First-principles data

PET-MAD-S 1.6 (machine-learned potential) predicts that AuSn4 (No. 88) has an energy difference ΔE with respect to the Ccce phase of 37.60 meV per atom.